DFT results

At the r2SCAN+rVV10 level, C11H15ClN4 (#4) shows an E_form of -0.1 eV/atom.